Computed values

Q: What does r2SCAN+D3 give for langbeinite-type dithallium dicadmium sulfate (remark: D3 may have made this false)?
A: The calculated band gap is 5.00 eV.